Relaxed structures from a DFT study of randomly placed F atoms on C sites in WC (P-6m2); 2.9 per 100 lattice sites, or 6% of the C sites

They can include metastable forms, forms that only their symmetry keeps from distorting, and reference structures, such as a clean host or a free molecule. Many lattices were held, and may come from another functional. Learned potentials proposed many of the starting structures, and made any amorphous part.

A periodic cell (96 C, 6 F and 102 W atoms), relaxed in PBEsol with the lattice free:
204
Lattice="8.7069 0.0003 -8.5313 5.8041 10.0559 5.6867 7.2544 -7.5415 8.5301" pbc="T T T"
W 8.752 0.022 -8.48
W 5.804 -0.002 -5.683
W 8.698 -0.009 -5.692
W 10.152 2.468 -5.632
W 11.661 5.05 -5.623
C 11.614 -3.362 -4.288
C 7.239 -0.843 -4.271
C 10.151 -0.831 -4.279
C 8.695 1.65 -4.265
C 11.585 1.678 -4.266
C 10.173 4.2 -4.289
W 13.058 -2.57 -2.916
W 10.215 -2.482 -2.9
W 11.549 0.036 -2.911
W 7.251 2.457 -2.886
W 2.909 -0.002 -2.841
W 5.8 -0.005 -2.836
W 8.693 -0.014 -2.844
W 10.138 2.522 -2.831
W 13.053 2.506 -2.837
W 11.618 5.017 -2.829
W 13.068 7.481 -2.781
F 13.006 -0.77 -1.535
C 11.617 -3.327 -1.411
C 14.496 -3.341 -1.446
C 7.251 -0.862 -1.421
C 4.35 -0.835 -1.42
C 10.145 -0.837 -1.427
C 5.817 1.689 -1.419
C 8.673 1.683 -1.419
C 11.594 1.656 -1.422
C 14.51 1.652 -1.424
F 7.285 4.193 -1.388
C 10.144 4.198 -1.413
C 13.062 4.173 -1.418
C 11.619 6.684 -1.411
C 14.514 6.682 -1.415
C 13.059 9.214 -1.443
W 11.613 -5.067 -0.07
W 15.901 -2.472 -0.064
W 14.511 -5.039 -0.01
W 13.122 -2.554 -0.01
W 10.184 -2.42 -0.005
W 2.904 0.004 -0.004
W 5.792 0.004 0.002
W 8.692 -0.002 0.005
W 4.351 2.528 0.001
W 10.141 2.52 0.008
W 13.055 2.494 -0.001
W 15.967 2.508 -0.01
W 11.619 5.018 0.005
W 14.516 5.015 -0.008
W 10.165 7.543 0.009
W 13.065 7.536 0.003
W 15.96 7.538 -0.016
W 7.21 -2.478 0.054
W 11.567 0.034 0.052
W 14.56 0.026 0.061
W 7.248 2.462 0.062
W 8.763 5.06 0.068
F 17.395 -3.323 1.33
C 13.032 -5.845 1.425
C 15.99 -5.85 1.422
C 14.511 -3.354 1.42
C 5.795 -3.345 1.423
C 8.724 -3.325 1.394
C 13.064 -0.862 1.403
C 15.981 -0.851 1.428
C 1.459 -0.832 1.422
C 4.345 -0.835 1.421
C 7.234 -0.828 1.428
C 10.161 -0.833 1.432
C 2.88 1.7 1.42
C 5.794 1.674 1.429
C 8.698 1.665 1.431
C 11.592 1.682 1.426
C 14.52 1.672 1.426
C 17.411 1.673 1.411
C 4.322 4.211 1.425
C 7.259 4.194 1.404
C 10.174 4.2 1.433
C 13.065 4.16 1.417
C 15.964 4.168 1.409
C 8.717 6.714 1.43
C 11.603 6.706 1.421
C 14.519 6.7 1.442
C 10.16 9.214 1.424
F 11.516 -3.373 1.63
W 8.716 -5.019 2.842
W 14.514 -5.022 2.841
W 4.348 -2.514 2.825
W 7.245 -2.508 2.843
W 2.901 0.001 2.829
W 5.792 0.007 2.837
W 11.609 0.003 2.85
W 17.435 -0.005 2.843
W 4.339 2.522 2.845
W 13.06 2.502 2.85
W 15.965 2.503 2.84
W 18.818 2.537 2.776
W 11.624 5.029 2.849
W 14.513 4.954 2.775
W 17.403 5.03 2.827
W 10.156 7.546 2.85
W 13.013 7.562 2.792
W 11.605 -5.088 2.908
W 10.088 -2.472 2.918
W 13.103 -2.484 2.891
W 15.917 -2.485 2.902
W 8.699 0.009 2.853
W 14.514 0.003 2.85
W 7.254 2.522 2.853
W 10.155 2.52 2.854
W 5.814 5.025 2.855
W 8.712 5.034 2.858
W 7.25 7.547 2.851
F 14.466 6.592 4.2
C 10.163 -5.876 4.272
C 13.062 -5.887 4.268
C 5.798 -3.373 4.254
C 8.683 -3.34 4.272
C 11.593 -3.336 4.257
C 14.511 -3.334 4.304
C 4.349 -0.838 4.274
C 7.254 -0.822 4.262
C 10.143 -0.819 4.271
C 13.058 -0.821 4.267
C 15.979 -0.823 4.271
C 18.904 -0.827 4.275
C 5.806 1.691 4.261
C 8.707 1.685 4.266
C 11.611 1.68 4.267
C 14.518 1.669 4.268
C 17.44 1.683 4.264
F 20.322 1.67 4.279
C 4.367 4.189 4.274
C 7.261 4.195 4.266
C 10.17 4.198 4.266
C 13.087 4.188 4.266
C 15.95 4.181 4.253
C 18.862 4.154 4.254
C 5.787 6.711 4.27
C 8.704 6.712 4.267
C 11.629 6.72 4.267
C 7.236 9.232 4.263
W 13.009 -2.479 5.645
W 16.023 -2.483 5.65
W 5.841 0.036 5.627
W 5.805 -5.046 5.668
W 8.709 -5.02 5.682
W 11.615 -5.018 5.696
W 7.242 -2.508 5.674
W 10.146 -2.502 5.691
W 8.703 0.011 5.685
W 11.608 0.011 5.692
W 14.519 -0.007 5.693
W 17.435 0.004 5.697
W 7.258 2.518 5.687
W 10.163 2.52 5.686
W 13.066 2.508 5.686
W 15.963 2.502 5.686
W 18.818 2.536 5.74
W 5.812 5.017 5.691
W 8.711 5.031 5.683
W 11.626 5.034 5.683
W 14.522 4.98 5.737
W 7.248 7.545 5.685
W 10.15 7.545 5.682
C 7.255 -5.899 7.098
C 10.161 -5.87 7.103
C 8.698 -3.345 7.122
C 11.636 -3.325 7.105
C 13.062 -0.856 7.108
C 15.976 -0.856 7.112
C 7.223 -0.816 7.097
C 10.165 -0.823 7.103
C 8.711 1.675 7.105
C 11.614 1.676 7.107
C 14.518 1.668 7.111
C 17.407 1.677 7.114
C 7.26 4.18 7.105
C 10.166 4.193 7.102
C 13.074 4.18 7.108
C 15.984 4.191 7.109
C 8.699 6.705 7.103
W 8.707 -5.074 8.47
W 10.198 -2.481 8.47
W 8.715 -0.002 8.522
W 11.612 0.01 8.524
W 14.516 -0.008 8.529
W 10.162 2.513 8.514
W 13.066 2.508 8.519
W 15.966 2.506 8.534
W 8.705 5.024 8.511
W 11.614 5.023 8.517
W 13.018 -2.484 8.591
C 10.166 -0.871 9.948
C 14.525 1.673 9.947
C 10.143 4.191 9.936
C 13.08 4.194 9.938
C 13.051 -0.844 9.954
C 11.612 1.676 9.971
W 11.617 -0.048 11.321
W 13.11 2.54 11.307

A periodic cell (96 C, 6 F and 102 W atoms), relaxed in PBEsol with the lattice free:
204
Lattice="-5.8023 10.0505 -2.8423 -5.8065 -0.0014 11.3725 10.1615 7.5423 5.6854" pbc="T T T"
F -4.354 9.236 -1.407
W -2.894 5.011 0.005
W -1.454 7.538 0.01
W -2.856 10.084 0.049
W -1.445 12.562 -0.006
W -1.41 2.545 0.066
W -4.35 7.481 0.053
W -5.855 10.076 0.059
C 0.004 1.66 1.43
C -1.439 4.193 1.43
C 1.46 4.187 1.424
C -2.897 6.681 1.426
C 0.001 6.704 1.422
C -7.265 9.216 1.429
C -4.349 9.197 1.397
C -1.438 9.21 1.419
C 1.447 9.221 1.423
C -2.885 11.733 1.449
C 0.016 11.737 1.418
C 1.463 14.243 1.421
W 1.455 2.505 2.837
W -2.895 5.023 2.848
W 0.003 5.029 2.844
W 2.906 5.025 2.843
W -4.348 7.536 2.844
W -1.442 7.536 2.847
W 1.45 7.539 2.843
W 4.364 7.539 2.849
W -2.896 9.998 2.794
W -5.795 10.052 2.848
W -0.001 10.062 2.84
W 2.897 10.06 2.834
W -1.398 12.599 2.787
W 1.463 12.571 2.834
W 4.356 12.564 2.831
W 2.916 15.08 2.838
W -1.465 2.516 2.853
F 7.245 9.205 4.208
C -2.912 1.676 4.266
C -0.026 1.687 4.264
C -4.342 4.182 4.266
C -1.456 4.193 4.266
C 1.441 4.189 4.259
C 4.37 4.197 4.257
C -5.787 6.708 4.294
C -2.884 6.708 4.26
C 0.002 6.702 4.264
C 2.909 6.696 4.262
C 5.827 6.71 4.263
C -7.263 9.218 4.26
C -4.314 9.232 4.258
C -1.46 9.232 4.263
C 1.45 9.206 4.257
C 4.373 9.216 4.257
C -5.788 11.732 4.262
F -2.896 11.74 4.28
C 2.906 11.734 4.282
C 5.825 11.713 4.257
C -0.023 11.756 4.26
C -1.452 14.221 4.266
C 1.452 14.252 4.262
C 4.39 14.256 4.256
C 2.921 16.75 4.271
W 1.402 2.536 5.631
W -5.801 4.972 5.639
W -7.303 7.568 5.628
W -4.301 7.567 5.631
W 2.897 9.998 5.62
W 1.416 12.599 5.627
W 4.405 12.594 5.619
W -4.35 2.51 5.692
W -1.464 2.515 5.688
W -2.907 5.035 5.688
W -0.005 5.028 5.677
W 2.903 5.014 5.681
W 5.809 5.029 5.686
W -1.439 7.54 5.679
W 1.454 7.532 5.674
W 4.365 7.537 5.684
W 7.249 7.486 5.748
W -5.791 10.043 5.686
W -2.89 10.004 5.746
W -8.714 10.054 5.678
W 0.007 10.066 5.681
W 5.74 10.09 5.747
W -4.402 12.581 5.745
W -1.406 12.598 5.746
W 0.001 15.082 5.689
W 2.916 15.073 5.687
C -2.905 1.678 7.108
C 1.445 4.149 7.101
C -4.366 4.205 7.109
C -1.459 4.181 7.103
C -2.929 6.725 7.108
C 0.004 6.698 7.124
C 2.918 6.699 7.099
C 5.805 6.69 7.114
C -10.17 9.219 7.132
C -7.245 9.201 7.103
C -4.346 9.182 7.113
C -1.449 9.214 7.108
C 1.48 9.229 7.101
C 4.323 9.226 7.114
C 7.246 9.22 7.083
C -5.814 11.724 7.112
C -2.9 11.729 7.089
C 0.036 11.746 7.113
F 2.914 11.73 7.119
C 5.782 11.746 7.118
C -1.447 14.249 7.114
C 1.458 14.224 7.11
C 4.362 14.206 7.112
F -5.824 6.714 7.164
W -4.348 2.513 8.527
W -1.457 2.512 8.527
W -2.901 5.038 8.532
W -0.008 4.971 8.47
W 2.891 5.017 8.527
W 4.358 7.532 8.533
W 7.25 7.544 8.538
W -1.488 7.57 8.474
W 1.502 7.555 8.464
W -5.799 10.043 8.534
W 0.014 10.049 8.533
W -8.663 10.083 8.468
W -2.896 10.059 8.539
W 5.8 10.053 8.537
W -7.254 12.559 8.53
W -4.351 12.554 8.538
W -1.452 12.566 8.537
W -0.005 15.085 8.527
W 2.909 15.072 8.525
W -5.795 4.976 8.594
W -7.325 7.574 8.591
W -4.309 7.568 8.594
W 2.903 9.995 8.582
W 1.411 12.594 8.583
W 4.404 12.599 8.58
C -5.834 1.697 9.946
C -2.894 1.681 9.945
C -5.808 6.705 9.935
F 0.016 6.699 9.929
C 2.912 11.712 9.924
C -1.457 14.242 9.95
C -7.251 4.154 9.957
C -4.345 4.176 9.96
C -1.437 4.201 9.951
C 1.413 4.198 9.954
C -8.738 6.707 9.957
C -2.869 6.724 9.959
C 2.885 6.703 9.951
C 5.801 6.702 9.951
C -7.284 9.232 9.959
C -4.343 9.224 9.957
C -1.444 9.194 9.953
C 1.458 9.172 9.955
C 4.357 9.198 9.955
C -8.703 11.702 9.953
C -5.8 11.719 9.953
C -2.899 11.725 9.951
C -0.001 11.732 9.956
C -4.353 14.222 9.955
C 1.432 14.255 9.952
C -0.003 16.76 9.952
W -4.349 2.504 11.375
W -5.797 5.029 11.384
W -2.892 5.03 11.379
W -0.006 4.964 11.429
W 2.89 5.024 11.371
W -4.359 7.543 11.384
W 4.358 7.536 11.368
W 7.251 7.544 11.372
W -1.495 7.568 11.429
W 1.499 7.561 11.42
W 0.007 10.043 11.367
W 2.909 10.049 11.371
W -5.8 10.053 11.373
W -2.904 10.059 11.373
W -4.345 12.56 11.372
W -1.451 12.564 11.368
W 1.468 12.565 11.373
W -2.901 15.072 11.37
W -0.009 15.086 11.363
C -1.45 4.17 12.801
C -2.909 6.71 12.8
C 0.001 6.683 12.766
C 2.91 6.694 12.794
C -1.471 9.228 12.797
C 1.469 9.219 12.815
C 4.37 9.222 12.79
C -2.9 11.73 12.792
C 0 11.729 12.785
C 2.948 11.745 12.789
C -1.451 14.231 12.785
C 1.47 14.239 12.786
W -0.003 15.024 14.149
W 0.003 5.023 14.222
W 1.444 7.481 14.166
W 4.35 7.546 14.207
W -0.047 10.081 14.157
W 2.953 10.083 14.162
W 1.468 12.557 14.213
C 2.87 6.717 15.628
W 4.284 7.581 16.997

A periodic cell (96 C, 6 F and 102 W atoms), relaxed in PBEsol with the lattice free:
204
Lattice="-7.2558 7.5414 5.6848 -10.1597 -7.5425 -2.8429 1.4511 -7.5411 11.3689" pbc="T T T"
C -10.146 -5.831 -1.427
W -10.098 -7.5 -0.059
W -11.58 -4.992 0.049
W -7.247 -2.527 -0.008
W -4.35 -2.522 -0.015
W -8.748 -4.987 0.056
W -5.758 -5.005 0.058
C -8.715 -8.381 1.434
C -10.151 -5.875 1.428
C -7.257 -5.859 1.402
C -14.542 -3.353 1.423
C -5.787 -3.355 1.423
C -2.904 -3.369 1.417
C -8.706 -3.334 1.424
C -7.255 -0.856 1.412
C -10.146 -0.824 1.414
C -4.36 -0.835 1.408
C -1.481 -0.824 1.449
C -11.595 -3.346 1.452
W -11.607 -5.102 2.79
W -2.91 -5.031 2.847
W -1.477 -2.557 2.787
W -13.104 -2.479 2.785
W -10.109 -2.473 2.792
W -7.248 -2.519 2.847
W -4.353 -2.525 2.839
W -14.518 -0.054 2.783
W -5.818 -0.058 2.787
W -11.616 -0.005 2.84
W -8.696 0.01 2.838
W -2.997 -0.03 2.845
W -7.302 2.546 2.777
W -4.359 2.594 2.847
W -8.723 -10.063 2.853
W -10.095 -7.513 2.922
W -7.253 -7.534 2.864
W -8.707 -5.014 2.86
W -5.806 -5.032 2.855
C -11.63 -8.374 4.242
F -14.516 1.672 4.196
C -2.941 1.662 4.24
C -10.181 -10.895 4.281
C -8.697 -8.376 4.276
C -5.799 -8.375 4.269
C -7.258 -5.86 4.272
C -4.352 -5.867 4.267
C -13.028 -5.84 4.284
C -10.165 -5.849 4.275
C -5.804 -3.357 4.264
C -0.038 -3.361 4.267
C -14.488 -3.315 4.269
F -11.605 -3.343 4.306
C -8.723 -3.331 4.268
C -2.893 -3.336 4.265
C -15.943 -0.828 4.259
C -13.083 -0.845 4.264
C -10.155 -0.847 4.265
C -7.24 -0.835 4.264
C -4.358 -0.85 4.268
F -1.278 -0.812 4.303
F -5.874 1.551 4.31
C -11.629 1.681 4.26
C -8.692 1.689 4.26
C -10.161 4.181 4.257
C -7.263 4.163 4.261
W -14.457 -4.986 5.644
W -5.799 -10.051 5.686
W -8.71 -10.048 5.694
W -10.163 -7.548 5.701
W -7.252 -7.54 5.696
W -4.35 -7.542 5.688
W -8.71 -5.019 5.697
W -5.806 -5.03 5.688
W -2.912 -5.03 5.684
W -1.466 -2.56 5.741
W -15.986 -2.519 5.695
W -10.106 -2.477 5.747
W -7.25 -2.521 5.687
W -4.352 -2.525 5.686
W -5.816 -0.064 5.743
W -11.616 -0.002 5.688
W -8.699 0.009 5.68
W -2.978 0.032 5.731
W -10.164 2.509 5.677
W -7.305 2.538 5.729
W -4.293 2.564 5.742
W -8.715 5.029 5.667
W -5.82 5.024 5.676
W -11.599 -5.08 5.762
W -13.105 -2.479 5.752
W -14.512 -0.054 5.75
C -8.704 -13.394 7.087
C -10.153 -10.882 7.098
C -7.264 -10.883 7.098
C -11.621 -8.38 7.11
C -8.707 -8.378 7.108
C -5.802 -8.383 7.107
C -13.08 -5.862 7.119
C -10.158 -5.88 7.117
C -7.261 -5.864 7.107
C -4.359 -5.871 7.106
C -1.466 -5.861 7.112
C -14.527 -3.359 7.119
C -5.802 -3.358 7.109
C -2.905 -3.365 7.112
C -11.603 -3.345 7.092
C -8.696 -3.344 7.115
C -7.261 -0.862 7.111
C -4.367 -0.859 7.113
C -13.07 -0.84 7.127
C -10.139 -0.822 7.115
C -11.604 1.675 7.114
C -8.726 1.686 7.105
C -5.801 1.686 7.109
C -7.284 4.195 7.096
W -10.106 -12.534 8.455
W -7.296 -12.532 8.464
W -11.615 -10.057 8.525
W -5.8 -10.063 8.524
W -8.709 -10.049 8.526
W -13.075 -7.543 8.533
W -10.162 -7.548 8.53
W -7.254 -7.544 8.526
W -4.353 -7.547 8.517
W -1.452 -7.545 8.514
W -11.601 -5.023 8.542
W -8.707 -5.029 8.534
W -5.809 -5.031 8.522
W -2.912 -5.034 8.518
W -0.004 -5.029 8.522
W -13.054 -2.51 8.545
W -10.152 -2.508 8.539
W -7.254 -2.522 8.533
W -4.357 -2.523 8.533
W -1.461 -2.507 8.535
W -5.81 -0.052 8.481
W -11.604 0.001 8.543
W -8.696 0.008 8.537
W -2.916 0.002 8.548
W -7.308 2.54 8.477
W -14.463 -4.994 8.593
C -10.161 -10.913 9.945
C -7.254 -10.911 9.946
C -4.349 -10.925 9.941
C -11.618 -8.382 9.946
C -8.707 -8.381 9.947
C -5.8 -8.388 9.945
C -2.901 -8.4 9.938
C -10.155 -5.87 9.946
C -7.258 -5.87 9.944
C -4.367 -5.867 9.942
C -8.703 -3.352 9.947
C -5.809 -3.357 9.946
C -11.602 -3.347 9.95
C -2.921 -3.35 9.945
F -5.815 1.681 9.932
C -13.05 -5.859 9.955
C -1.458 -5.866 9.954
C -14.505 -3.339 9.957
C -10.15 -0.83 9.95
C -7.236 -0.829 9.95
C -4.383 -0.831 9.951
C -8.691 1.69 9.952
W -1.451 -7.607 11.292
W -2.952 -5.004 11.31
W -11.607 -10.061 11.358
W -8.708 -10.046 11.36
W -13.068 -7.542 11.361
W -10.159 -7.543 11.357
W -7.25 -7.541 11.357
W -4.353 -7.542 11.357
W 1.447 -7.535 11.362
W -14.509 -5.024 11.366
W -11.604 -5.028 11.362
W -8.705 -5.029 11.362
W -5.808 -5.031 11.353
W -10.151 -2.51 11.367
W -7.261 -2.519 11.363
W -4.361 -2.521 11.362
W -5.808 -0.056 11.426
W -8.699 0.005 11.368
W -7.31 2.54 11.427
F -1.362 -5.91 12.599
C -14.522 -8.392 12.782
C -11.623 -8.387 12.774
C -13.058 -5.865 12.804
C -10.147 -5.867 12.78
C -7.262 -5.86 12.777
C -4.334 -5.849 12.81
C -8.708 -3.357 12.783
C -2.889 -3.369 12.784
C -11.594 -3.349 12.78
C -5.824 -3.35 12.78
C -7.257 -0.852 12.793
C -4.362 -0.859 12.795
C -10.152 -0.837 12.787
C -5.805 1.677 12.766
W -11.557 -5.002 14.15
W -8.709 -5.03 14.204
W -10.155 -2.518 14.201
W -7.264 -2.519 14.203
W -4.368 -2.519 14.201
W -5.807 0 14.205
C -7.251 -0.853 15.621
